According to anisotropic Eliashberg theory in r2SCAN, YZrN₂ (No. 141) has a r2SCAN superconducting critical temperature from the anisotropic Eliashberg equations of 6.7 K. At the anisotropic Eliashberg theory in r2SCAN level, NaSrPt₂H₆ (No. 123) shows a r2SCAN superconducting critical temperature from the anisotropic Eliashberg equations of 15.7 K. According to anisotropic Eliashberg theory in r2SCAN, ThTc₂Si₂ (No. 139) has a r2SCAN superconducting critical temperature from the anisotropic Eliashberg equations of 5.0 K. According to anisotropic Eliashberg theory in r2SCAN, SrCd2Ge2 (I4/mmm) has a r2SCAN superconducting critical temperature from the anisotropic Eliashberg equations of 6.6 K. According to anisotropic Eliashberg theory in r2SCAN, La₂AcIn (No. 123) has a r2SCAN superconducting critical temperature from the anisotropic Eliashberg equations of 12.8 K. At the anisotropic Eliashberg theory in r2SCAN level, PdInGaTe3 (P3m1) shows a r2SCAN superconducting critical temperature from the anisotropic Eliashberg equations of 4.8 K. At the anisotropic Eliashberg theory in r2SCAN level, SrSn₃As₄ (No. 166) shows a r2SCAN superconducting critical temperature from the anisotropic Eliashberg equations of 0.1 K. At the anisotropic Eliashberg theory in r2SCAN level, LuYRh₂ (No. 225) shows a r2SCAN superconducting critical temperature from the anisotropic Eliashberg equations of 0.0 K. At the anisotropic Eliashberg theory in r2SCAN level, NaAu₄Hg (No. 216) shows a r2SCAN superconducting critical temperature from the anisotropic Eliashberg equations of 0.4 K. According to anisotropic Eliashberg theory in r2SCAN, ScZrS₂ (No. 194) has a r2SCAN superconducting critical temperature from the anisotropic Eliashberg equations of 0.0 K. According to anisotropic Eliashberg theory in r2SCAN, RuZn₃ (No. 194) has a r2SCAN superconducting critical temperature from the anisotropic Eliashberg equations of 0.8 K. At the anisotropic Eliashberg theory in r2SCAN level, Hg₂Nb₄O₅ (No. 123) shows a r2SCAN superconducting critical temperature from the anisotropic Eliashberg equations of 2.9 K. At the anisotropic Eliashberg theory in r2SCAN level, YRhSi₃ (No. 107) shows a r2SCAN superconducting critical temperature from the anisotropic Eliashberg equations of 1.6 K. According to anisotropic Eliashberg theory in r2SCAN, BaCu₂ (No. 191) has a r2SCAN superconducting critical temperature from the anisotropic Eliashberg equations of 0.0 K.